Simulation summary

Task: estimate the r2SCAN molecular dynamics result for the recoil ejection of HfCl from the surface of rearranged form of bare monoclinic HfO2(001), then modified (added HCl: 0.9 per nm²) (outward-normal kick to the whole HfCl group incl. shared ligands, 5 Hf-O and 1 Cl-Hf bonds to the surface, Hf 1.97 Å below the highest atom, 1.06 nm² cell, 0 K) (remark: not checked against measurements; it probably comes clear as an ion, and the cost of making it neutral is counted).
Answer: estimated residual outward kinetic energy of HfClO2 after escape, for a recoil energy of 18.75 eV 0.02 eV